Computed values

| Compound | Space group | Functional | Electronic density of states at the Fermi level N(EF) [per eV per atom] |
|---|---|---|---|
| CrV2Se6 | C2/m | r2SCAN+rVV10 | 0.35 |
| Al3AuTi2 | No. 166 | r²SCAN | 0.67 |
| Ni2PdZr | No. 123 | r²SCAN | 0.36 |
| Cu2O6RhSe | No. 15 | r2SCAN+U | 0.41 |
| Pt2Rh9Ru | No. 123 | r²SCAN | 1.25 |
| B2GeNb5 | No. 140 | r²SCAN | 0.37 |
| Cu4LaZn8 | No. 139 | r²SCAN | 0.43 |
| AlFe2GaRh4 | No. 123 | r²SCAN | 0.91 |
| YPt6Al | P4/mmm | r²SCAN | 0.68 |
| Ga8Mg2Zn3 | No. 12 | r²SCAN | 0.25 |
| Ba2BiMnO6 | No. 225 | r2SCAN+U | 0.085 |
| La4PdRu | No. 15 | r²SCAN | 1.07 |
| SrPd5Ag7 | Imm2 | r²SCAN | 0.32 |
| Ag3Se2Te | No. 11 | r2SCAN+rVV10 | 0.36 |
| Y4RhIn | F-43m | r²SCAN | 0.54 |
| CaO4RuSr | No. 107 | r²SCAN | 0.24 |